Simulation summary

C15 HfCo2 (#227), uniaxial strain ∥ [001]: +3% by DFT (PBE) => mass per unit volume 11.89 g/cm³, average nearest-neighbor distance ⟨dNN⟩ 2.557 Å, shortest Hf–neighbor distance in the first coordination shell 2.842 Å, longest Hf bond length in the first coordination shell 2.997 Å, average transverse strain -0.908 %
MgZnSnO4 (#51) by DFT (PBE) => mass per unit volume 5.368 g/cm³, average nearest-neighbor distance ⟨dNN⟩ 2.019 Å, unit cell dimension a 6.044 Å, unit-cell parameter b 3.191 Å, unit-cell edge length c 8.737 Å, ⟨d⟩ from the Mg site to its 6 NNs 2.175 Å